formula & symmetry & system & theory & remark & result \\
\hline
B19 MoRh & - & - & PBEsol+DMFT & - & max. long-lived d moment (PM state) 0.114 μB; maximum equal-time d-shell moment 1.781 μB; mass enhancement factor 1.129 \\
AgSb₃S₆ & P-1 & on the lattice of AgBi3S6 & DFT-PBEsol & doubtful: differences from other cells or methods may come from unequal k-meshes, smearings or other settings & wavenumber of the lowest-lying optical phonon at the Brillouin zone centre (negative if imaginary) -27.83 cm^-1 \\
AuBr & Cmme & - & rVV10 & - & computed band gap Eg 1.06 eV \\
Nb₂WB₆ & R-3m & on the lattice of Mo2WB6 & rSCAN & - & density of states N(E) averaged over approximately EF ± 0.2 eV 0.377 states/eV per atom \\